Simulation summary

r²SCAN+rVV10 predicts that neutral Nᵢ in rhombohedral Th₃N₄ (space group No. 166) (28-atom simulation cell, N-rich chemical potentials) (remark: doubtful: it includes the strain energy of another functional's geometry) has a ΔEf of 1.96 eV. r2SCAN predicts that neutral V_Cr in rhombohedral CrAuF₆ (space group No. 148) (32-atom cell, chemical potentials of the pure elements) (remark: doubtful) has a ΔEf of 10.31 eV. r2SCAN predicts that a neutral Sc-on-Y antisite in YSc2Pd4In (space group R-3m) (32-atom cell, from the pure elements) has a ΔEf of -0.25 eV. r2SCAN predicts that neutral V_As in tetragonal LaZrAs (space group No. 129) (24-atom cell, chemical potentials of the pure elements) has a ΔEf of 5.06 eV. SevenNet-0 (machine-learned potential) predicts that a neutral Pb vacancy (site 1 of 3) in Pb3Zr2TiO9 (space group P3m1) (30-atom cell, from the pure elements) has a ΔEf of 4.11 eV. r2SCAN gives neutral Al_Ti (site 5 of 6) in tetragonal Ti₆Cu₅Al (space group No. 99) (48-atom cell, chemical potentials of the pure elements) a ΔEf of -0.08 eV. HSE06 gives neutral Ag_La in orthorhombic CaLaAgSe₃ (space group No. 63) (36-atom cell, chemical potentials of the pure elements) (remark: doubtful: it includes the strain energy of another functional's geometry) a ΔEf of 7.05 eV. r2SCAN gives neutral V_Se (site 2 of 3) in monoclinic WSn₃S₅Se₃ (space group No. 8) (24-atom cell, chemical potentials of the pure elements) a ΔEf of -0.40 eV. HSE06 predicts that neutral Sᵢ in orthorhombic ordered Mg₀.₄Zn₀.₆S (space group No. 44) (30-atom cell, chemical potentials of the pure elements) (remark: doubtful: it includes the strain energy of another functional's geometry) has a ΔEf of 1.82 eV. r²SCAN+SOC predicts that neutral Si_Al in tetragonal CaIrAl₄Si₂ (space group No. 123) (32-atom cell, chemical potentials of the pure elements) (remark: doubtful: it includes the strain energy of another functional's geometry) has a ΔEf of 0.71 eV. PBEsol gives neutral Hf_Ta in a sheet of Hf₂TaSe₆ (36-atom cell, chemical potentials of the pure elements) a ΔEf of -1.64 eV. PET-OMat-S+D3(BJ) (machine-learned potential) gives neutral Sb_As in tetragonal ordered InAs₀.₂₅Sb₀.₇₅ (space group No. 121) (32-atom cell, chemical potentials of the pure elements) a ΔEf of 0.28 eV. LDA predicts that neutral Cu_Ag in orthorhombic AuAgCu₂ (space group No. 47) (32-atom cell, chemical potentials of the pure elements) (remark: doubtful: it includes the strain energy of another functional's geometry) has a ΔEf of 0.31 eV. PBEsol predicts that neutral V_Se (next to 1 Ag, 2 Na and 3 Y) in monoclinic NaY₂AgSe₄ (space group No. 10) (32-atom cell, chemical potentials of the pure elements) has a ΔEf of 3.03 eV. SOGGA predicts that neutral Baᵢ in cubic Ba₂ScZrO₆ (space group No. 225) (30-atom cell, chemical potentials of the pure elements) (remark: doubtful: it includes the strain energy of another functional's geometry) has a ΔEf of 1.27 eV. PBEsol predicts that neutral V_Te (site 5 of 7) in monoclinic MgCd₃Hg₃Te₇ (space group No. 8) (42-atom cell, chemical potentials of the pure elements) has a ΔEf of 2.29 eV. r²SCAN+D3(BJ) gives neutral V_Cs in tetragonal CsCdCl₂Br (space group No. 123) (40-atom cell, chemical potentials of the pure elements) (remark: doubtful: it includes the strain energy of another functional's geometry) a ΔEf of 6.09 eV. PBEsol predicts that a neutral Fe-on-La antisite in NaLa2FeO6 (space group R-3) (30-atom cell, from the pure elements) has a ΔEf of 7.15 eV. PBEsol gives neutral V_Mg (14-fold site) in rhombohedral Mg₄Rh₂AuCu (space group No. 166) (32-atom cell, chemical potentials of the pure elements) a ΔEf of 2.54 eV. PET-OMat-S (machine-learned potential) gives a neutral Mg vacancy in MgTi2Sn (space group P4/mmm) (32-atom cell, from the pure elements) a ΔEf of 1.32 eV. PBEsol predicts that neutral Cuᵢ in monoclinic InAl₇P₅As₃ (space group No. 8) (32-atom cell, chemical potentials of the pure elements) has a ΔEf of 1.70 eV. HSE06 gives a neutral C interstitial in CuSn2SeS3 (space group R-3m) (28-atom cell, from the pure elements) (remark: doubtful: it includes the strain energy of another functional's geometry) a ΔEf of 2.86 eV. rVV10 predicts that a neutral Se-on-Sn antisite (site 1 of 4) in ZrSn4S2Se8 (space group P3m1) (45-atom cell, from the pure elements) has a ΔEf of 1.64 eV. HSE06 predicts that neutral V_La in monoclinic KLaGeS₄ (space group No. 4) (28-atom cell, chemical potentials of the pure elements) (remark: doubtful: it includes the strain energy of another functional's geometry) has a ΔEf of 9.30 eV. PET-MAD-S 1.6 (machine-learned potential) gives a neutral Y-on-Ir antisite in Mg3Y4Ir (space group P4/mmm) (32-atom cell, from the pure elements) a ΔEf of 2.91 eV. LDA predicts that neutral V_Br (next to 2 Ca and 1 Hg) in monoclinic Ca₂HgBr₆ (space group No. 12) (27-atom cell, chemical potentials of the pure elements) (remark: doubtful: it includes the strain energy of another functional's geometry) has a ΔEf of 2.98 eV. HSE06 gives neutral Sc_Al in rhombohedral Sc₄AgZn₂Al (space group No. 166) (32-atom cell, chemical potentials of the pure elements) (remark: doubtful: it includes the strain energy of another functional's geometry) a ΔEf of 1.99 eV. PET-OMat-S (machine-learned potential) predicts that neutral V_Co in orthorhombic W₃CoB₃ (space group No. 63) (42-atom cell, chemical potentials of the pure elements) has a ΔEf of 1.97 eV. PET-OMat-S (machine-learned potential) predicts that neutral V_In (next to 1 N) in orthorhombic In₄NP₃ (space group No. 25) (32-atom cell, chemical potentials of the pure elements) has a ΔEf of 3.98 eV. PET-MAD-S 1.6 (machine-learned potential) gives neutral V_Hf (next to 3 C and 1 N) in rhombohedral Hf₂CN (space group No. 160) (28-atom cell, chemical potentials of the pure elements) a ΔEf of 5.65 eV. r²SCAN+D3(BJ) predicts that a neutral Zn vacancy (site 3 of 4) in Mg3Zn4S2Se5 (space group R3m) (42-atom cell, from the pure elements) (remark: doubtful: it includes the strain energy of another functional's geometry) has a ΔEf of 4.13 eV. HSE06 predicts that neutral V_Br in orthorhombic CaInClBr₂ (space group No. 63) (30-atom cell, chemical potentials of the pure elements) (remark: doubtful: it includes the strain energy of another functional's geometry) has a ΔEf of 3.80 eV.